DFT results

MnSiO3 [R-3, rhombohedral] was studied in PBEsol+SOC, where its largest spin moment on one atom equals 4.358 μB and its largest orbital moment on one atom, in size equals 0.001 μB. Within LAK, CsLiMnTe2 [I-4m2, tetragonal] (-1.6% biaxial strain in the (001) plane) (remark: not the ground state) is found to have a largest spin moment on one atom of 4.405 μB. InFeF6 [P-1, triclinic] (-1.5% uniaxial strain along [11-20]) was studied in PBEsol+SOC, where its largest spin moment on one atom equals 4.148 μB and its largest orbital moment on one atom, in size equals 0.013 μB. BaCa2FeO5 [Immm, orthorhombic] was studied in GGA-PBEsol (remark: doubtful: the k-mesh, or the interpolation on it, may be too coarse), where its largest spin moment on one atom equals 2.232 μB. Within HSE, tetragonal rutile VO2 (+1.5% biaxial strain in the (110) plane) is found to have a largest spin moment on one atom of 0.903 μB, an energy relative to the unstrained cell of 8.994 meV/atom and a mean in-plane stress, positive in tension of 9.570 GPa. Ni7Ag [Fm-3m] was studied in GGA-PBEsol, where its largest spin moment on one atom equals 0.641 μB, its Poisson's ratio (Hill average) equals 0.314, its longitudinal speed of sound in a polycrystal equals 5.825 km/s, its transverse speed of sound in a polycrystal equals 3.035 km/s and its elastic Debye temperature equals 452.2 K. NaMoTl2F6 [Fm-3m] (+2% biaxial strain in the (111) plane) was studied in HSE, where its largest spin moment on one atom equals 1.994 μB, its energy relative to the unstrained cell equals 2.500 meV/atom and its mean in-plane stress, positive in tension equals 1.172 GPa. AgMn2InTe4 [I-42m, tetragonal] (-0.75% biaxial strain in the (001) plane) was studied in GGA-PBEsol, where its largest spin moment on one atom equals 4.083 μB, its energy relative to the unstrained cell equals 0.406 meV/atom and its mean in-plane stress, positive in tension equals -0.282 GPa.